Computed values

[GGA-PBEsol] Nb2Co3Al [P4/mmm, No. 123], (110) in-plane biaxial strain of +1.5%: computed band gap = 0.00 eV
[CAM-B3LYP] Lu3CuSnSe7 [P6_3, No. 173]: computed band gap = 4.63 eV
[r²SCAN] YRu2NiGa4 [R-3m, No. 166], in the YCo2NiGa4 lattice: computed band gap = 0.00 eV
[GGA-PBEsol] Co2Pd3Pt4 [C2/m, No. 12]: computed band gap = 0.00 eV
[GW (G0W0 from PBE)] GeTiO3 [Pm-3m] (remark: doubtful: the step to a band edge, which was taken from another method's bands, may not hold here): computed band gap = 3.07 eV
[DD-RSH-CAM] Nb2O5 [P-1, No. 2], external pressure of 16 GPa: computed band gap = 4.19 eV [experiment: Nb2O5 (phase not stated): band gap 3.4 eV (n-type)]
[HISS] NiPt [P2/m], +3% uniaxial strain along [001]: computed band gap = 0.00 eV [experiment: unstrained Pt0.5Ni0.5 (alloy, disordered fcc, Fm-3m): band gap 0 eV (a metal, no gap)]
[evGW0@r²SCAN] Ag7Zr6F31 [R-3], -1% uniaxial strain along [11-20]: computed band gap = 6.28 eV
[LDA] Sc2S3 [Fddd, No. 70], external pressure of 1.5 GPa: computed band gap = 0.79 eV [experiment: Sc2S3 (Fddd) at ambient pressure: band gap 2.8 eV]
[LDA] Mo2WGa3O12 [C2/m, No. 12]: computed band gap = 0.00 eV
[HSE] RuIn3 [P4_2/mnm, No. 136]: computed band gap = 0.57 eV
[DD-r²SCANH] K2TiBr4I2 [C2/m], at 1.5 GPa: computed band gap = 2.76 eV
[MS0] NaAlS2 [I-42d, No. 122], in the AgAlS2 lattice: computed band gap = 4.58 eV
[rVV10] C10H6Cl2N2S2 [P-1, No. 2], external pressure of 2 GPa: computed band gap = 2.01 eV
[HSE] Ti6Bi2P [P-62m]: computed band gap = 0.00 eV
[HLE17] WMo2S4Te2 [P3m1, No. 156]: computed band gap = 0.00 eV
[vdW-DF-C09] CaLaZn [I4mm], -0.8% uniaxial strain along [100]: computed band gap = 0.00 eV
[HISS] HfW3C2N2 [R-3m]: computed band gap = 0.00 eV
[r²SCAN] PtAuAg2 [R-3m, No. 166], under uniaxial strain of +2.4% in the [0001] direction, other dimensions fixed: computed band gap = 0.00 eV
[HSE] Y2OsPt3Si4 [P-4m2], -1.2% biaxial strain in the (001) plane: computed band gap = 0.00 eV
[HSE06+D3(BJ)] SnPt3S3Se5 [Pm, No. 6]: computed band gap = 0.82 eV
[r²SCAN] Ta3MoC4 [R-3m, No. 166]: computed band gap = 0.00 eV
[HSE] Ni7CuN2 [P4/mmm, No. 123]: computed band gap = 0.00 eV
[PBEsol+DMFT] CoPt6Ni [P4/mmm, No. 123]: computed band gap = 0.00 eV
[HSEsol] Nb6WSi [Pm-3, No. 200]: computed band gap = 0.00 eV
[OFR2] Ru5CoNi2 [I4/mmm], at 16 GPa: computed band gap = 0.00 eV
[GGA-PBEsol] Ta2NbIr3In3 [Amm2]: computed band gap = 0.00 eV
[optB86b-vdW] Co2NiCu2Al5 [Cm, No. 8]: computed band gap = 0.00 eV
[HSE06+D3(BJ)] Ti4ZrSe10 [P-3m1] (remark: doubtful): computed band gap = 0.24 eV
[r²SCAN] HfFeAl5 [P4/mmm, No. 123], -3.6% biaxial strain in (110), no Poisson relaxation: computed band gap = 0.00 eV
[HSE06+D3(BJ)] VTeS [P2/m, No. 10], magnetic ordering: ferromagnetic: computed band gap = 0.00 eV
[r²SCAN] TaVGe [Imma, No. 74], under uniaxial strain of -2.4% in the [100] direction, other dimensions fixed: computed band gap = 0.00 eV